Simulation summary

HfTiNi2Si2 (Pmn21), (100) facet, 5.5 Å film / SevenNet-0 (machine-learned potential) / γ_surf 1.91 J/m²
Lu2Pt (Pnma), (010) facet, 6.9 Å film / PBEsol / γ_surf 1.39 J/m²
Y5Sc4In4 (I4/m), (101) facet, 8.8 Å film / r2SCAN / γ_surf 1.23 J/m²
CaAu2AgAl2 (P-3m1), (11-20) facet, 11.1 Å film / HSE06 (remark: doubtful: it includes the strain energy of another functional's geometry) / γ_surf 1.03 J/m²
V10Mn (C2/m), (001) facet, 9.7 Å film / PBEsol / γ_surf 3.00 J/m²
CaTi2Ga4 (I4/mmm), (100) surface, 10.2 Å film / HSE06 (remark: doubtful: it includes the strain energy of another functional's geometry) / γ_surf 1.49 J/m²
BaCaNi4Ge2 (P-6m2), (11-20) facet, 6.1 Å film / PBEsol / γ_surf 1.25 J/m²
ordered Hg0.5Zn0.5S (Pmc21), (010) facet, 20.7 Å film / HSE06 / γ_surf 0.22 J/m²
WRh5 (Amm2), (010) facet, 8.2 Å film / HSE06 (remark: doubtful: it includes the strain energy of another functional's geometry) / γ_surf 2.78 J/m²
hexagonal BaBr2, (10-10) facet, 21.9 Å film / r2SCAN / γ_surf 0.25 J/m²
WTi3C4 (I4/mmm), (100) facet, 10.7 Å film / PET-OMat-S (machine-learned potential) / γ_surf 1.35 J/m²
Al5Se8 (F-43m), (001) facet, 5.2 Å film / HSE06 (remark: doubtful: it includes the strain energy of another functional's geometry) / γ_surf 0.06 J/m²
La3Zn2 (I4/mmm), (101) facet, 3.7 Å film / HSE06 (remark: doubtful: it includes the strain energy of another functional's geometry) / γ_surf 0.91 J/m²
Mn6Rh5Pd (Cmmm), (010) facet, 6.4 Å film / HSE06 (remark: doubtful: it includes the strain energy of another functional's geometry) / γ_surf 1.85 J/m²
Ba2SrGa (P4/mmm), (110) facet, 8.7 Å film / PBEsol / γ_surf 0.44 J/m²
CaNi2P4 (Fddd), (010) facet, 9.2 Å film / HISS (remark: doubtful: it includes the strain energy of another functional's geometry) / γ_surf 0.98 J/m²
In2S2Se (C2/c), (001) facet, 11.9 Å film / PET-OMAD-S (machine-learned potential) / γ_surf 0.11 J/m²
Pb5SSe2Te2 (Imm2), (010) surface, 9.3 Å film / PBEsol / γ_surf 0.24 J/m²
SnHgS2 (R-3m), (11-20) surface, 5.4 Å film / PET-OMAD-S (machine-learned potential) / γ_surf 0.47 J/m²
TiRu2Ge (Fm-3m), (110) facet, 8.5 Å film / r2SCAN / γ_surf 2.42 J/m²
FeAsO4 (Pmn21), (100) facet, 11.6 Å film / PBEsol+U (remark: not the ground state; doubtful: it includes the strain energy of another functional's geometry) / γ_surf 0.75 J/m²
InGaAlSb3 (Amm2), (010) facet, 8.7 Å film / PBEsol / γ_surf 0.49 J/m²
ordered In0.5Al0.5Se (C2/c), (001) facet, 9.8 Å film / MACE-MPA-0 (machine-learned potential) / γ_surf 0.37 J/m²
Zr3RuO (Cmcm), (110) facet, 12.6 Å film / vdW-DF (remark: doubtful: it includes the strain energy of another functional's geometry) / γ_surf 1.83 J/m²